Calculated properties

formula & space group & system & method & WF [eV] & experimental value \\
\hline
Ni3Pd4 & I4/mmm & (001) surface & r2SCAN & 4.91 & - \\
Th$_2$BC (111) & Cmcm & - & r2SCAN & 2.54 & - \\
CoSi (12$\bar{1}$) & P2$_1$/c & NM calculation & r2SCAN & 4.88 & CoSi (P213): work function = 4.87 eV (polycrystal) \\
FeRhAl$_2$ (111) & P4/mmm & - & r2SCAN & 4.62 & - \\
MoMn (310) & Pm$\bar{3}$m & - & r2SCAN & 3.90 & - \\
BaBi2O5 & Cmcm & (010) surface & r2SCAN & 4.65 & - \\
TaPtAs (101) & Pnma & - & PBEsol & 4.66 & - \\
Sc3PtZn2 & P-3m1 & (21-32) surface & r2SCAN & 3.60 & - \\
BaB2C4 & Ama2 & (100) surface & r2SCAN & 2.06 & - \\
NbCr$_2$C$_2$ (0001) & R$\bar{3}$m & - & r2SCAN & 4.09 & - \\
ThMnSiN (102) & P4/nmm & - & r2SCAN & 3.95 & - \\
MgFe4P2 & Pnnm & (010) surface & r2SCAN & 3.47 & - \\
Co8B & Fm-3m & (110) surface & r2SCAN & 4.61 & - \\
ThCo$_3$ (10$\bar{1}$1) & R$\bar{3}$m & - & r2SCAN & 2.91 & - \\
Mn2Fe3Ge3 & Cmcm & (001) surface & r2SCAN & 4.14 & - \\
MoMn$_4$C$_2$ (010) & Cmcm & - & r2SCAN & 4.15 & - \\
W$_2$Tc$_2$H$_3$ (010) & Pbam & - & r2SCAN & 4.33 & - \\
Ni3ZnAs2 & P6/mmm & (10-11) surface, no spin & r2SCAN & 4.67 & - \\
MnFeGe (01$\bar{1}$2) & P$\bar{3}$m1 & - & r2SCAN & 4.37 & - \\
Nb$_2$Mn$_3$Be (10$\bar{1}$0) & P6$_3$/mmc & - & r2SCAN & 4.31 & - \\
FeIr$_5$ (111) & Cmmm & - & r2SCAN & 4.92 & - \\
V$_9$InSn$_2$ (10$\bar{1}$4) & P$\bar{3}$c1 & - & PBEsol & 4.25 & - \\
CoGa$_4$Al (211) & I4/mcm & NM calculation & r2SCAN & 4.32 & - \\
SrV$_4$N$_4$ (130) & I4/m & - & r2SCAN & 2.96 & - \\
NiPd$_2$Zn (102) & P4/mmm & - & r2SCAN & 4.54 & - \\
Zn2SnSb2 & Cmcm & (041) surface & r2SCAN+rVV10 & 4.78 & - \\
Hf$_8$C$_2$N$_3$ (20$\bar{1}$) & C2/m & - & r2SCAN & 3.57 & - \\
Pd$_2$Pt$_2$In (20$\bar{1}$) & C2/c & - & r2SCAN & 5.07 & - \\
Nb$_{12}$MoSn$_3$ (101) & Pmmm & - & r2SCAN & 4.16 & - \\
Hf4FeC3 & P63/mmc & (10-10) surface & r2SCAN & 3.48 & - \\
Fe$_5$BeB$_2$ (001) & I4/mcm & - & r2SCAN & 4.57 & - \\
Li$_2$Hf$_2$IrPtAlSn (103) & I2$_1$2$_1$2$_1$ & - & r2SCAN & 3.31 & - \\